{"formula": "Ba2TiMoO6", "sg": "I4/mmm", "case": "N substituting for O, 1 in 18", "xc": "PBEsol", "density of electronic states g(E) within roughly 0.4 eV on either side of the Fermi level [states/eV per atom]": 0.300}
{"formula": "(110)-oriented Mg8La surface", "sg": "#139", "case": "13.6 Å slab", "xc": "r²SCAN", "density of electronic states g(E) within roughly 0.2 eV on either side of the Fermi level [states/eV per atom]": 0.597}
{"formula": "Rb2Cs2Au8As3P", "sg": "#21", "xc": "r²SCAN", "onset energy of strong light absorption (abs. coeff. 10/μm) [eV]": 1.578, "reflectivity R(λ = 589 nm) [%]": 41.44, "extinction coefficient k at 589 nm": 2.120, "n at 193 nm": 1.472, "extinction coefficient k at 193 nm": 1.113}
{"formula": "Li2YLuS4", "sg": "#119", "xc": "LDA", "E_f [eV/atom]": -1.99}
{"formula": "Ag2HgSnSe4", "sg": "Pmn21", "xc": "r²SCAN", "calculated HOMO-LUMO energy gap ΔE_HL [eV]": 0.000}
{"formula": "CsRbK2Lu4P4O2", "sg": "#38", "xc": "r²SCAN", "excess enthalpy over a mechanical mixture of I4mm RbKLu2P2O and I4mm CsKLu2P2O [meV/atom]": 2.207}
{"formula": "GaAlSe3", "case": "neutral Al_Ga defect in a sheet, calculated in a cell of 60 atoms", "xc": "LDA", "EA [eV]": 4.35}
{"formula": "Sc2NbB6", "sg": "#191", "case": "neutral V_Sc defect, calculated in a cell of 27 atoms", "xc": "TPSS", "density of electronic states g(E) within roughly 0.4 eV on either side of the Fermi level [states/eV per atom]": 0.206}
{"formula": "β-tellurium trioxide", "case": "substitutional vanadium impurity at the tellurium site, substituted fraction x = 1/8", "xc": "HSE06", "total spin moment per cell [μB]": 1, "maximum local spin moment [μB]": 0.158}
{"formula": "Ga3AlSe4", "sg": "#186", "case": "neutral V_Al defect, relative to the pure elements, supercell of 48 atoms", "xc": "HSE06+D3(BJ)", "remark": "doubtful: it includes the strain energy of another functional's geometry", "ΔE_f [eV]": 3.76}
{"formula": "Ba2SrRuO6", "sg": "#148", "xc": "r²SCAN+rVV10", "remark": "not the ground state", "density of electronic states g(E) within roughly 0.4 eV on either side of the Fermi level [states/eV per atom]": 0.349, "spin polarization ratio near the Fermi energy [%]": 98.46, "maximum local spin moment [μB]": 1.222}
{"formula": "(11-20)-oriented Mg4Pt2InAl surface", "sg": "#187", "case": "9.0 Å slab", "xc": "r²SCAN", "WF [eV]": 4.21}
{"formula": "ScAlN2", "sg": "#6", "case": "Si_Al defect (site 3 of 4), substituted fraction x = 1/8", "xc": "HSE06", "calculated largest gap near E_F [eV]": 3.288, "calculated HOMO-LUMO energy gap ΔE_HL [eV]": 0.000}
{"formula": "La2MoO6", "sg": "I41/acd", "case": "Pt substituting for Mo, 1 in 4", "xc": "BEEF-vdW", "remark": "doubtful: it includes the strain energy of another functional's geometry", "ΔE_sub [eV]": 9.47}
{"formula": "Sn4Ge4SSe7", "sg": "#6", "case": "neutral V_Sn defect (site 3 of 3), relative to the pure elements, supercell of 32 atoms", "xc": "r²SCAN+rVV10", "ΔE_f [eV]": 1.82}
{"formula": "wurtzite-kesterite copper zinc silicon sulfide", "case": "Br_S defect (site 2 of 4), substituted fraction x = 1/16", "xc": "HSE06", "lattice constant a [Å]": 6.165, "b [Å]": 6.434, "c-axis length [Å]": 9.865, "mean dopant-site bond length (CN = 4) [Å]": 2.615, "relative change in volume per atom [%]": 2.731}